DFT results

At the HISS level, interstitial H in the near-interface region of the Al2O3/In0.5Ga0.5As(110) system (0.2 Å into the amorphous Al2O3 from interface 2, the lower (110) face of In0.5Ga0.5As against Al2O3, bonded to 1 As at charge +1, bonded to 1 Al + 1 Ga at charge -1) (remark: one site in one model; shallow levels aren't counted; includes a wider rearrangement of the stack) shows a stable charge state at the VBM of In0.5Ga0.5As of 1 e and a q(EF = E_CBM), In0.5Ga0.5As of -1 e. At the HSE06 on r2SCAN geometries level, an O atom (bonded to 1 Ga and 3 Zn; 2.77 Å from the defect) at interstitial H (charge +1; as a hydroxyl; nearest metals Zn at 2.3 Å, Ga at 2.3 Å, Zn at 2.4 Å, Ga at 2.6 Å and Ga at 2.6 Å) in non-crystalline Ga-Zn oxide of metal composition Ga:Zn = 1:1 (remark: such values missed their lab check; a learned potential made the glass) shows a C_Q (e²qQ/h) of ¹⁷O of -3.42 MHz. At the DFT (r2SCAN) level, a suspended 0.58 nm diameter [2-1-10]-oriented nanowire of ditantalum nitride (P-3m1) (6 atoms per repeat, as Ta4N2) (remark: this method missed its lab check on elements' work functions; magnetic here, unlike the bulk, perhaps spuriously) shows an electron work function of 3.70 eV. At the LDA + Landauer transport level, the junction of (110)-oriented bcc vanadium with (0001)-oriented hcp ruthenium (listed from the bottom up, strained by up to 2.5%, close-packed rows parallel) (remark: the same calculation in r2SCAN missed its lab check; an idealized interface; its magnetic state is unsure) shows an AR of 0.557 fΩ m², a mean electron reflectance for upward incidence from the lower V of 57.1 %, a 1 − T̄ for electrons incident from the upper Ru (T̄ = mean transmission probability) of 45.3 % and a specific Landauer conductance (per unit area) of 0.9195 ×10¹⁵ S/m².